Calculated properties

| formula | space group | system | method | remark | result |
|---|---|---|---|---|---|
| AlPt₂ | Pnma | ε_biax = -2.4% in the (010) plane | GGA-PBEsol | - | D(E) averaged from about 0.4 eV below to about 0.4 eV above EF 0.373 states/eV per atom; strain energy Es 16.60 meV per atom; half-trace of the in-plane stress tensor (compression negative) -8.094 GPa |
| Co₁₀FeNi | Pmm2 | under 10 GPa | HSE | - | D(E) averaged from about 0.4 eV below to about 0.4 eV above EF 0.349 states/eV per atom; spin polarization near EF -41.24 %; maximum spin magnetic moment on a single atom 3.184 μB |
| FeSn₄ | P4/mcc | - | rVV10 | - | D(E) averaged from about 0.4 eV below to about 0.4 eV above EF 0.610 states/eV per atom |
| TiVSn2S8 | P-3m1 | -3.6% biaxial strain in the (0001) plane | r2SCAN+D3(BJ) | - | D(E) averaged from about 0.4 eV below to about 0.4 eV above EF 0.216 states/eV per atom; spin polarization near EF 68.72 %; maximum spin magnetic moment on a single atom 1.241 μB |
| FOTi | P4₁2₁2 | - | r²SCAN | - | D(E) averaged from about 0.4 eV below to about 0.4 eV above EF 0.509 states/eV per atom; spin polarization near EF 98.53 %; maximum spin magnetic moment on a single atom 0.737 μB |
| BrCa₂MnO₃ | P4/nmm | - | r²SCAN | not the ground state | D(E) averaged from about 0.4 eV below to about 0.4 eV above EF 0.145 states/eV per atom; spin polarization near EF 100 %; maximum spin magnetic moment on a single atom 3.341 μB |
| LaMg₂Ni₉ | R-3m | - | PBEsol+U+SOC | - | D(E) averaged from about 0.4 eV below to about 0.4 eV above EF 1.099 states/eV per atom; maximum magnitude of the site-projected orbital moment 0.017 μB |
| Sr6AgPt | P3 | - | GGA-PBEsol | - | D(E) averaged from about 0.4 eV below to about 0.4 eV above EF 0.760 states/eV per atom; ΔE vs. R-3 order 4.692 meV per atom |
| AgAl₅IrY | C2/m | - | M11-L | - | D(E) averaged from about 0.4 eV below to about 0.4 eV above EF 0.331 states/eV per atom |
| Y2Hf3NbRh6 | I4mm | - | v2-sregTM | - | D(E) averaged from about 0.4 eV below to about 0.4 eV above EF 0.804 states/eV per atom |
| Ir₅Ru₇ | P3m1 | - | HSE | - | D(E) averaged from about 0.4 eV below to about 0.4 eV above EF 0.682 states/eV per atom |
| Cu₂O₃Sr | Pmmn | - | GGA-PBEsol | - | D(E) averaged from about 0.4 eV below to about 0.4 eV above EF 0.300 states/eV per atom |
| Al₅GaIr₆ | Cmmm | same cell size and shape as Co₆GaAl₅ | vdW-DF3-opt1 | - | D(E) averaged from about 0.4 eV below to about 0.4 eV above EF 0.247 states/eV per atom |
| Te₆TiZr | P-1 | - | BEEF-vdW | - | D(E) averaged from about 0.4 eV below to about 0.4 eV above EF 0.350 states/eV per atom |
| Fe₂Ni₅Pd₄Pt | Pm | ε_biax = +2.25% in the (001) plane | GGA-PBEsol | - | D(E) averaged from about 0.4 eV below to about 0.4 eV above EF 1.078 states/eV per atom; spin polarization near EF -50.49 %; maximum spin magnetic moment on a single atom 3.065 μB; strain energy Es 12.40 meV per atom; half-trace of the in-plane stress tensor (compression negative) 6.961 GPa |
| FeCo5Ge3 | P63/mcm | - | GGA-PBEsol | - | D(E) averaged from about 0.4 eV below to about 0.4 eV above EF 1.043 states/eV per atom; spin polarization near EF -27.29 %; maximum spin magnetic moment on a single atom 2.393 μB |
| As₄Sc₃ | I-43d | same cell size and shape as U₃As₄ | HSEsol | - | D(E) averaged from about 0.4 eV below to about 0.4 eV above EF 0.571 states/eV per atom |
| AuLi₂ | Pnma | - | r²SCAN | - | D(E) averaged from about 0.4 eV below to about 0.4 eV above EF 0.297 states/eV per atom; relative energy E_rel (reference: Immm structure) 2.16 meV per atom |
| Co₄Ge₂Si₂Zr₃ | Immm | - | GGA-PBEsol | - | D(E) averaged from about 0.4 eV below to about 0.4 eV above EF 0.691 states/eV per atom; GH 107.4 GPa; E_Hill 270.4 GPa; Poisson's ratio from the Hill-averaged bulk and shear moduli 0.259; isotropic aggregate VP 6.582 km/s; transverse sound velocity vt of the polycrystalline aggregate 3.753 km/s |
| TiAlB4 | P6/mmm | -1.5% biaxial strain in the (11-20) plane | GGA-PBEsol | - | D(E) averaged from about 0.4 eV below to about 0.4 eV above EF 0.197 states/eV per atom; strain energy Es 7.161 meV per atom; half-trace of the in-plane stress tensor (compression negative) -9.081 GPa |
| NiO₄V | P2/c | - | r²SCAN | - | D(E) averaged from about 0.4 eV below to about 0.4 eV above EF 0.304 states/eV per atom; spin polarization near EF 79.73 %; maximum spin magnetic moment on a single atom 0.931 μB |
| Ti8LiPdZn2 | I4/mmm | - | HSE | - | D(E) averaged from about 0.4 eV below to about 0.4 eV above EF 0.503 states/eV per atom |
| AlC₃Cr₂Ta₂ | P6₃/mmc | ε_biax = +1% in the (0001) plane | r²SCAN | - | D(E) averaged from about 0.4 eV below to about 0.4 eV above EF 0.241 states/eV per atom; spin polarization near EF -5.95 %; maximum spin magnetic moment on a single atom 1.737 μB |
| Ti2NbCu12 | I4/m | at 5 GPa | r2SCAN+SOC | - | D(E) averaged from about 0.4 eV below to about 0.4 eV above EF 0.524 states/eV per atom |